Formula, Space group, Case, Method, Remark, Isotropic ⁸⁹Y hyperfine coupling a [MHz], Axial ⁸⁹Y hyperfine coupling b (A∥ = a + 2b) [MHz]
cubic Y2O3, Ia-3, "Bi on Y's site, charge -1, spin 1/2, on the Y site with 6 O at a mean 2.28 Å, about C3 symmetry, nucleus: Y with 6 O at 2.24 to 2.34 Å, 3.74 Å from the atom with the most spin, mean of 3 alike", r²SCAN on HSE06 geometries, this charge is never the stable one; the isotropic part lacks core polarization, 0.71, -0.67
HfO2, Pca21, "Y on Hf's site, charge 0, spin 1/2, about C1 symmetry, nucleus: Y with 7 O at 2.15 to 2.43 Å, part of the defect, 4.67 Å from the atom with the most spin", HSE06, "a lower, rearranged state exists; the defect's images may have set the spin's place; the electron may be partly the host's own; the isotropic part lacks core polarization", -2.65, -1.65